DFT results

GW (G₀W₀@PBE) run on Y2O3 (yttria) (space group #191), started as P-62m finished: theoretical smallest direct gap = 3.889 eV; vs observed: Y2O3 (Ia-3): band gap = 5.6 eV (approximate)
HSE06@PBE run on K2NaAlF6 (dipotassium sodium hexafluoroaluminate) (space group #225), +1.5% biaxial strain in the (111) plane finished: theoretical smallest direct gap = 8.929 eV
PBEsol run on CsGaTe2 (space group C2/c), -3% biaxial strain in the (010) plane, other dimensions held finished: theoretical smallest direct gap = 1.468 eV
PBE run on InAlPAs (space group #156) finished: theoretical smallest direct gap = 0.634 eV